DFT results

Crystal	Space group	Case	Functional	Remark	Specific surface energy [J m-2]
Ag₂CuSbSe₄(100) slab	I4̄2m, #121	8.6 Å film	HSE06	doubtful: it includes the strain energy of another functional's geometry	0.50